Formula  Space group  System  Theory  Remark  Formation energy [eV]
ordered Ge0.5Si0.5O2  P21  neutral V_Si, supercell size: 24 atoms, reference: pure elements  PBE  doubtful: it includes the strain energy of another functional's geometry  14.65
HfZrSi2O8  I-4m2  neutral O vacancy (site 2 of 2), 36-atom cell, from the pure elements  PBEsol  doubtful: it includes the strain energy of another functional's geometry  5.74